DFT results

[SG4] rock salt indium monoselenide, at 1.5 GPa: c44 = 12.53 GPa, Poisson's ratio (Hill) = 0.375, longitudinal sound velocity v_l (polycrystalline) = 3.704 km/s, speed of sound (shear waves, polycrystal) = 1.656 km/s, Θ_D (elastic) = 193.6 K [lab value: InSe (hexagonal) at ambient pressure: Debye temperature = 190 K]
[SevenNet-l3i5 (machine-learned potential)] Ir5Ni4 (I4/mmm, #139): c44 = 146.9 GPa, Poisson's ratio (Hill) = 0.316, longitudinal sound velocity v_l (polycrystalline) = 4.792 km/s, speed of sound (shear waves, polycrystal) = 2.485 km/s, Θ_D (elastic) = 351.4 K
[PET-OMat-S (machine-learned potential)] CoGaO6Sr (P312, #149): c44 = 36.77 GPa, Poisson's ratio (Hill) = 0.343, longitudinal sound velocity v_l (polycrystalline) = 5.329 km/s, speed of sound (shear waves, polycrystal) = 2.605 km/s, Θ_D (elastic) = 367.4 K
[SevenNet-l3i5 (machine-learned potential)] Cu12Mg3W (P4/mmm, #123): c44 = 57.00 GPa, Poisson's ratio (Hill) = 0.370, longitudinal sound velocity v_l (polycrystalline) = 4.714 km/s, speed of sound (shear waves, polycrystal) = 2.142 km/s, Θ_D (elastic) = 303.6 K